compound; symmetry; theory; result
Zr₃NiRh₂Al₃ intermetallic; P-62m; r2SCAN; "spectral position of the reflectivity minimum 660 nm; minimum reflectance of the dip 56 %"
Mn₅Ti(PO₄)₆; P1; r2SCAN+U; "elastic tensor component C45 0.0 GPa; elastic tensor component C46 -10.2 GPa; elastic tensor component C56 -0.2 GPa"
ZrTaSn intermetallic; I4/mmm; r2SCAN; "zirconium 4d occupation number per atom 3.1; normalized first moment of the occupied Zr 4d projected density of states about E_F -1.72 eV; tantalum 5d occupation number per atom 4.1; normalized first moment of the occupied Ta 5d projected density of states about E_F -1.85 eV; tin 5s occupation number per atom 1.3; normalized first moment of the occupied Sn 5s projected density of states about E_F -8.14 eV"
Ca2Ni2Si; C2/c; r2SCAN; formation energy -0.42 eV atom⁻¹
potassium magnesium cadmium chloride (K₃MgCd₂Cl₉); P-3m1; r2SCAN+rVV10; average electron effective mass 0.33 m0
lithium gallium chloride (LiGaCl₃); Pnma; r2SCAN; "shortest Ga–Cl bond length 2.24 angstrom; shortest Li–Cl bond length 2.53 angstrom"
uranium molybdenum oxide (UMoO₄); Cmmm; r2SCAN+U; "VBM offset between the two spin channels 1.72 eV; fully spin-polarised energy range at the bottom of the conduction band 0.69 eV"
chromium titanium fluoride (CrTiF₆); C2/m; r2SCAN+U; "m*_DOS (electrons) 2.2 m0; effective density of states for electrons at room temperature 8.2e+19 cm^-3; energy offset of the next same-spin conduction band 0.42 eV; spin splitting between the conduction band edges 0.89 eV; effective mass of holes 11 m0; m_dh* 16 m0"
ZrPoS; P3m1; r2SCAN+rVV10; atomic volume 27.9 Å3/atom
In7Ga2Sn2; C2/m; r2SCAN; "imaginary part of the dielectric constant due to interband transitions at 3 eV 5.7; imaginary part of the dielectric constant due to interband transitions at 5 eV 1.3"
yttrium scandium nickel telluride (Y₃Sc₃NiTe₂); P-62m; r2SCAN; "shortest Sc–Ni bond length 2.69 angstrom; shortest Y–Ni bond length 3.11 angstrom; shortest Y–Te bond length 3.16 angstrom"
AgAlSiS₄; I-4; r2SCAN + spin-orbit coupling; "spin-splitting energy ΔE (VB) 36 meV; conduction-band spin splitting 0.00 meV"
La3GaSe6; Cmc21; r2SCAN+rVV10 shifted to the HSE06 gap; "static index of refraction (electronic only) 2.56; high-frequency dielectric constant 6.57; index of refraction at 589 nm 2.77; long-wavelength refractive-index anisotropy 0.061; Δn at 589 nm 0.078; direct optical absorption onset E_onset at 1 μm⁻¹ 2.72 eV"
Ag3F4; I-42d; r2SCAN; atomic volume 13.5 Å3/atom
lutetium tungsten oxide (Lu₂WO₆); P2₁2₁2₁; r2SCAN; "computed smallest valence-to-conduction band separation at the same k-point 3.85 eV; computed E_g^SOC 3.68 eV"
SrPtSn intermetallic; Pnma; r2SCAN; ρλ along the worst axis 32.7 ×10⁻¹⁶ Ω m²
sodium titanium phosphate (NaTi₂(PO₄)₃); R-3c; r2SCAN shifted to the HSE06 gap; "index of refraction at 589 nm for light polarized perpendicular to the c-axis 1.85; n_c(589 nm) 1.86"
Ca₄Zn₃Sn intermetallic; R-3m; r2SCAN; atomic volume 25.4 Å3/atom
Cu₁₀Fe₂Sb₄S₁₃; I-42m; r2SCAN; average electron effective mass 1.90 m0
Na5HgF8; I-4; r2SCAN; "m*_DOS (electrons) 12 m0; effective density of states for electrons at room temperature 1.1e+21 cm^-3; energy offset of the next same-spin conduction band 4.05 eV; m_dh* 43 m0; effective density of states in the valence band at room temperature 7e+21 cm^-3; ΔE to next VB (same spin) 0.00 eV"
BaRhAl₂ intermetallic; Pnma; r2SCAN; atomic volume 22.8 Å3/atom
Rb₃GdBr₂Cl₄; C2; r2SCAN+rVV10 shifted to the HSE06 gap; "static index of refraction (electronic only) 1.54; high-frequency dielectric constant 2.36; index of refraction at 589 nm 1.55; long-wavelength refractive-index anisotropy 0.013; Δn at 589 nm 0.014; constringence 50"
TiPtZn; P-62m; r2SCAN; "N(E_F) including spin-orbit coupling 0.54 per eV per atom; cohesive energy with SOC 4.50 eV atom⁻¹"
Mg₃Ti₄(PO₄)₆; P-1; r2SCAN+U; "mean Bader basin volume V_Bader of Mg 5.1 Å³; mean Bader basin volume V_Bader of Ti 8.4 Å³; mean Bader basin volume V_Bader of P 2.7 Å³; mean Bader basin volume V_Bader of O 14.6 Å³"
CoNi; P-3m1; r2SCAN; "hyperbolic bandwidth 0.00 eV; average interband dielectric loss factor ε″ over the 800–2500 nm band 34"
francium copper bromide (FrCuBr₃); I4/mmm; r2SCAN+rVV10; "m* of holes parallel to the (001) plane 0.25 m0; c-axis hole effective mass 2.3 m0"
molybdenum borocarbide (Mo₂BC); Cmcm; r2SCAN; "elastic tensor component C44 179 GPa; elastic tensor component C55 266 GPa; elastic tensor component C66 183 GPa"
francium europium bromide (FrEuBr₃); Cmcm; r2SCAN+rVV10; "hull distance 12 meV atom⁻¹; mass density 5.35 g/cc; formation energy with SOC -2.196 eV atom⁻¹"
Pd3In2Bi2; R-3m; r2SCAN+rVV10; "imaginary part of the dielectric constant due to interband transitions at 3 eV 13; imaginary part of the dielectric constant due to interband transitions at 5 eV 8.1"
MnRhPt6; P4/mmm; r2SCAN; "electric field gradient V_zz at Mn -0.29 ×10²¹ V/m²; asymmetry parameter of the electric field gradient at Mn 0.00; magnitude of the Mn quadrupole coupling constant 2.32 MHz; highest nuclear quadrupole resonance frequency of manganese 0.697 MHz; electric field gradient V_zz at Rh 1.87 ×10²¹ V/m²; asymmetry parameter of the electric field gradient at Rh 0.00"
KCuPO4; Cmce; r2SCAN; ΔE to next VB (same spin) 0.00 eV
francium gadolinium sulfide (FrGdS₂); R-3m; r2SCAN+rVV10; "average QTAIM charge of Fr 0.79 e; average QTAIM charge of Gd 1.95 e; average QTAIM charge of S -1.37 e"